| compound | space group | method | result |
|---|---|---|---|
| HfRb2Se3 | C2/c | r2SCAN+rVV10 | E_compound − E_competing phases -56 meV/atom |
| RuCuBe2 | P4/mmm | r2SCAN | E_compound − E_competing phases 23 meV/atom; D(EF) 0.29 per eV per atom |
| WPb2O5 | Cc | r2SCAN | E_compound − E_competing phases 16 meV/atom |
| LiZnGa | P63/mmc | r2SCAN | E_compound − E_competing phases 29 meV/atom; D(EF) 0.23 per eV per atom |
| CsH | P-6m2 | r2SCAN+rVV10 | E_compound − E_competing phases 25 meV/atom |
| PrAlO3 | Pm-3m | r2SCAN | E_compound − E_competing phases 11 meV/atom |
| PtNiFeGe | Pmmm | r2SCAN | E_compound − E_competing phases 112 meV/atom; D(EF) 0.38 per eV per atom |
| Pt4Mg2Si | P4/mmm | r2SCAN | E_compound − E_competing phases 47 meV/atom; D(EF) 0.25 per eV per atom |